[DFT-PBEsol] TiAl₂ (I4₁/amd, No. 141): a = 3.934 Å, c = 24.12 Å [observed: a = 3.971, c = 24.313 Å (r-TiAl2, HfGa2 type)]
[DFT-HSE06] Al₂S₃ (I4₁md, No. 109): a = 6.735 Å, c = 10.61 Å, calculated density = 2.072 g cm⁻³, average nearest-neighbor distance = 2.228 Å, mean S–neighbor distance (2 nearest neighbors) = 2.259 Å [observed: Al2S3 (β, disordered-vacancy wurtzite type, P63mc): density = 2.495 g/cm³]
[DFT-r2SCAN] Na₃TeH (P6₃/mmc, No. 194): a = 6.659 Å, c = 5.491 Å
[DFT-r2SCAN] La₅Ni₅Cu₂ (C2/m, No. 12), Y_La center (11-fold site), 1 in 15: a = 14.54 Å, unit-cell parameter b = 3.884 Å, c = 11.17 Å, mean dopant-site bond length (CN = 11) = 2.994 Å, relative change in volume per atom = -0.736 %
[DFT-PBEsol] Zr₂CoPt₃Si₄ (P-4m2, No. 115): a = 3.792 Å, c = 10.61 Å
[DFT-r2SCAN] Ca₃Au₄Zn₇ (P-1, No. 2): a = 4.424 Å, unit-cell parameter b = 8.198 Å, c = 8.366 Å
[DFT-PBEsol] NbSe₅, two-dimensional structure: a = 3.460 Å, unit-cell parameter b = 12.43 Å, z_max − z_min of the atomic positions = 4.646 Å
[DFT-r2SCAN] La₄Si₂Sb (I-42d, No. 122): a = 9.493 Å, c = 9.438 Å